{"compound": "MgRh4CuGa2", "space_group": "#123", "method": "DFT (r2SCAN)", "C_abs/V of a small sphere in water (400–700 nm) [μm²/μm³]": 18, "C_abs/V of a small sphere in water (700–1350 nm) [μm²/μm³]": 6.9}
{"compound": "MnCl4", "space_group": "P2/c", "method": "r2SCAN+U+rVV10 shifted to the HSE06 gap", "theoretical offset of the absorption onset above the band gap [eV]": 0.16, "energy at which direct absorption first reaches 10 per micrometre [eV]": 1.92, "α_dir(589 nm) [per μm]": 15, "limiting efficiency of a 0.5-micrometre-thick solar cell based on the direct absorption spectrum [%]": 24.7}
{"compound": "Cu3Au4Ga2", "space_group": "#12", "method": "DFT (r2SCAN)", "EFG tensor eigenvalue V_zz for Ga [×10²¹ V/m²]": 1.82, "Ga quadrupolar asymmetry parameter η_Q": 0.24, "Ga quadrupolar coupling constant C_Q (absolute value) [MHz]": 7.52, "highest NQR transition frequency for Ga [MHz]": 3.80}
{"compound": "C22H18Cl2N2Pd", "space_group": "#2", "method": "r2SCAN+rVV10", "energy above the hull (EAH) [meV atom⁻¹]": 199, "cohesive energy [eV per atom]": 5.13, "D_calc [g cm⁻³]": 1.80}
{"compound": "Ni3AuGe6", "space_group": "#166", "method": "DFT (r2SCAN)", "spectral reflectance R(λ) at 450 nm [%]": 59, "spectral reflectance R(λ) at 550 nm [%]": 60, "spectral reflectance R(λ) at 633 nm [%]": 61, "spectral reflectance R(λ) at 650 nm [%]": 62}
{"compound": "C11H17N5O", "space_group": "P-1", "method": "r2SCAN+rVV10", "mean atoms-in-molecules (AIM) charge on C [e]": 0.31, "mean atoms-in-molecules (AIM) charge on H [e]": 0.06, "mean atoms-in-molecules (AIM) charge on O [e]": -1.27, "mean atoms-in-molecules (AIM) charge on N [e]": -0.62}
{"compound": "Sc3CoGe2", "space_group": "#62", "method": "DFT (r2SCAN)", "DOS at E_F [per eV per atom]": 0.43}
{"compound": "MnPO3F·2H2O", "space_group": "#2", "method": "r2SCAN+U+rVV10", "EFG tensor eigenvalue V_zz for F [×10²¹ V/m²]": 16.5, "F quadrupolar asymmetry parameter η_Q": 0.01}